Calculated properties

Calculations on the abstraction reaction SiBr4 + GeH3 → SiBr3 + GeH3Br in the gas phase with ωB97X-D3(BJ) yield a Si-Br distance (reacting bond in the first reactant) of 2.18 Å, a Si-Br Mayer bond order (reacting bond in the first reactant) of 1.26 and a Hirshfeld charge on the Si in the first reactant of 0.25 e.